Calculated properties

## F-decorated V_N near the interface between Si$_3$N$_4$ and the polar GaN surfaces, 5.1 Å deep in a-Si$_3$N$_4$ on Ga-face GaN (0001), interface 1
DFT (r2SCAN) results
remark: one site in one model; includes a wider rearrangement of the stack; not checked against measurements
E$_b$,F (positive if bound) w.r.t. interstitial F 4.7 Å into amorphous Si$_3$N$_4$ at E$_F$ = GaN mid-gap: 0.90 eV
fluorine binding energy relative to the interstitial 4.7 Å inside amorphous Si$_3$N$_4$, with the Fermi level at the GaN conduction band minimum (positive if bound): -1.94 eV

## Ruddlesden-Popper Ba5Sn4O13, stress-free, space group I4/mmm
r²SCAN+rVV10 results
remark: not checked against measurements
effective coordination number (ECoN) of Sn: 6
maximum deviation of tin from its ideal crystallographic position: 0.02 angstrom
maximum deviation of oxygen from its ideal crystallographic position: 0.02 angstrom